Computed values

When Sc₄PAsBiSb (P2/m) is calculated with WC (remark: doubtful: it includes the strain energy of another functional's geometry), the heat of formation is -1.16 eV/atom.
We ran MACE-MPA-0 (machine-learned potential) on MgGeBi₂ (I4̄2d) and found that its atomic volume is 35.3 Å^3/atom.
When V₃S₅Se (P3m1) is calculated with optPBE-vdW, the DOS within ~0.2 eV of EF is 0.456 states/eV per atom, the spin polarisation near the Fermi level is -58.77 % and the largest atomic spin magnetic moment is 0.848 Bohr magnetons.
We ran r2SCAN on La₃CuSnSe₇ (lanthanum copper tin selenide) (P6₃) (ε_[112̄0] = -1.5%, uniaxial) and found that its computed band gap is 1.54 eV.
When Na₂MgSiS₄ (I4̄2m) is calculated with r2SCAN, the lowest optical-branch frequency at the BZ center (negative for an imaginary mode) is 75.08 cm-1.
When Zn₅S₂Se₂Te (Imm2) is calculated with PET-MAD-S 1.6 (machine-learned potential), the isotropic shear modulus μ (Hill approximation) is 30.48 GPa, the Hill-averaged Young's modulus is 78.70 GPa, the ν_VRH is 0.291, the longitudinal sound speed in the polycrystalline material is 4.552 km/s, the transverse acoustic velocity vT in polycrystalline form is 2.471 km/s and the Debye temperature derived from elastic moduli is 290.7 K.
When Zr₃PdZn₂ intermetallic (P4/mmm) is calculated with LDA, the DOS within ~0.2 eV of EF is 0.757 states/eV per atom.
When Mn₂C (manganese carbide) (Pnnm) is calculated with AM05, the magnetization M is 1.51 μB per atom.